## strontium tungsten manganese phosphide SrWMnP2 [I-4m2]
DFT-r2SCAN results
(ρλ)_max (worst transport axis): 34.0 ×10⁻¹⁶ Ω m²
current spin polarization: -38 %

## rhodium palladium silicide Rh2PdSi [P4/mmm]
DFT-r2SCAN results
(ρλ)_max (worst transport axis): 19.2 ×10⁻¹⁶ Ω m²

## C9H15BN8 [P-1]
r2SCAN+rVV10 results
Vzz(B): -1.67 ×10²¹ V/m²
EFG asymmetry (B): 0.70
absolute value of eQV_zz/h at the boron nucleus: 1.64 MHz
highest nuclear quadrupole resonance frequency of boron: 0.884 MHz

## TiCuKSeS2 [P21/m]
DFT-r2SCAN results
interband part of Im ε(ω) at a photon energy of 3 eV: 3.6
interband part of Im ε(ω) at a photon energy of 5 eV: 6.1

## Ti6ON2 [P-31m]
DFT-r2SCAN results
Vzz(Ti): 2.89 ×10²¹ V/m²
EFG asymmetry (Ti): 0.44
absolute value of eQV_zz/h at the titanium nucleus: 17.3 MHz
highest nuclear quadrupole resonance frequency of titanium: 3.63 MHz
Vzz(O): -0.54 ×10²¹ V/m²
EFG asymmetry (O): 0.00

## cesium sodium cerium selenide Cs4NaCe3Se8 [R-3m]
r2SCAN+rVV10 results
N(EF): 0.93 per eV per atom

## palladium copper antimonide Pd5CuSb [P4/mmm]
DFT-r2SCAN results
5p-projected electron count per Sb site in the occupied bands: 3.1
Sb 5p-band center vs. EF (occupied states): -4.24 eV

## AgRa2IO6 [Fm-3m]
DFT-r2SCAN results
Vzz(Ag): 0.00 ×10²¹ V/m²
Vzz(Ra): 0.00 ×10²¹ V/m²
Vzz(I): 0.00 ×10²¹ V/m²
Vzz(O): 15.0 ×10²¹ V/m²
EFG asymmetry (O): 0.00
absolute value of eQV_zz/h at the oxygen nucleus: 9.26 MHz

## Sc4PI5 [C2/m]
r2SCAN+rVV10 results
nearest-neighbour bond length d(Sc–P): 2.46 angstrom
nearest-neighbour bond length d(Sc–I): 2.90 angstrom

## Tb10B2Br15 [P-1]
r2SCAN+rVV10 results
incompressibility: 33 GPa

## Li3KGeS4 [P-1]
DFT-r2SCAN results
nearest-neighbour bond length d(Ge–S): 2.19 angstrom
nearest-neighbour bond length d(Li–S): 2.39 angstrom
nearest-neighbour bond length d(K–S): 3.22 angstrom

## TiRhAu2 [P4/nmm]
DFT-r2SCAN results
(ρλ)_max (worst transport axis): 14.4 ×10⁻¹⁶ Ω m²